DFT results

At the r2SCAN meta-GGA level, a WYN2(111) slab (Pnma) shows a specific surface energy of 2.12 J/m^2.